First-principles data

We ran r2SCAN+rVV10 on Mn4Sc3LuSi4 (space group Pm, #6) and found that its formation energy is -0.68 eV per atom.

We ran r2SCAN meta-GGA on the (10-10) surface of In2Ga4O9 (space group P-3c1) and found that its surface energy is 1.33 J/m².

When Ir2Pr5O12 (space group C2/m, #12) is calculated with r2SCAN meta-GGA (remark: 4f moments left out), the largest atomic moment is 0.61 μB, the magnetisation is 0.00 T and the lead of parallel spins over the best other order is -22 meV per magnetic atom.

We ran Boltzmann equation in r2SCAN on Mg2Ge2As3P (space group C2, #5) and found that its share of the lattice thermal conductivity that is tunnelling between modes at 300 K by the Boltzmann equation in r2SCAN is 1.00 %, its ratio of the best direction's lattice thermal conductivity to the worst's at 300 K by the Boltzmann equation in r2SCAN is 1.14, its lattice thermal conductivity in its worst direction at 300 K by the Boltzmann equation in r2SCAN is 13.55 W/(m K), its mean width of the phonons, as a share of their frequency, in r2SCAN at 300 K is 0.8 % and its mean lattice thermal conductivity at 300 K by the Boltzmann equation in r2SCAN is 14.29 W/(m K).

We ran r2SCAN meta-GGA on the (114) surface of HfZrTi2Sb2 (space group I4mm) and found that its surface energy is 1.46 J/m².

We ran Boltzmann equation in r2SCAN, with O's mass set to 72 on GaGeO3 (space group P-31m, #162) (temperature: 300, mass of: O, mass: 72.0) and found that its share of the lattice thermal conductivity that is tunnelling between modes at 300 K by the Boltzmann equation in r2SCAN, with one element's mass changed is 2.55 %, its share of the heat-carrying phonons' scattering that is by four-phonon collisions at 300 K by the Boltzmann equation in r2SCAN, with one element's mass changed is 3.6 %, its free path beyond which half of the heat is carried at 300 K by the Boltzmann equation in r2SCAN, with one element's mass changed is 71.2 nm, its lattice thermal conductivity along a at 300 K by the Boltzmann equation in r2SCAN, with one element's mass changed is 18.38 W/(m K), its lattice thermal conductivity along b at 300 K by the Boltzmann equation in r2SCAN, with one element's mass changed is 18.38 W/(m K) and its lattice thermal conductivity along c at 300 K by the Boltzmann equation in r2SCAN, with one element's mass changed is 11.67 W/(m K).

We ran B3LYP on Cu3AsSe2S2 (space group C2, #5) and found that its net magnetic moment is 0.00 μB per atom.

We ran r2SCAN meta-GGA on CoFe8 (space group I4/mmm, #139) and found that its density is 8.01 g/cm³, its energy above competing phases is 2 meV/atom, its cohesive energy is 4.73 eV/atom and its states at Fermi level is 0.71 per eV per atom.

When AcTlO3 (space group P21/m, #11) is calculated with G₀W₀@r2SCAN, with spin-orbit coupling where it matters, averaged at 300 K, over all directions, the mean hole mass by G0W0 is 2.42 mₑ.

When ZrSi2-type LuGe2 is calculated with GGA-PBEsol, the net magnetic moment is 0.00 μB per atom.

We ran HSE06 hybrid DFT on In2O3 (space group Pbcn) and found that its computed band gap is 2.48 eV. Measurements on In2O3 (cubic, Ia-3) find a band gap of 2.8 eV.

When calcium-ferrite-type CaGa2O4 (space group Pnma, #62) is calculated with the Bethe-Salpeter equation (on r2SCAN's bands, from G0W0's gap), the computed photon energy of the first bright exciton (counted from G0W0's gap) is 5.65 eV.